First-principles data

With r2SCAN+rVV10, we obtain for a Sn atom (bonded to 3 Co of the surface) of reacted SnCl4 (split into Sn (on Co) and 4 × Cl (on Co)) on pristine Co(0001) (surface coverage 1.19 nm⁻²) (remark: other products may be lower) a minimum adsorbate–substrate bond length d(Sn–Co) of 2.53 Å, a max. Sn-Co bond length (adsorbate-substrate) of 2.78 Å and a height relative to the topmost heavy atom of the surface before adsorption of 2.2 Å.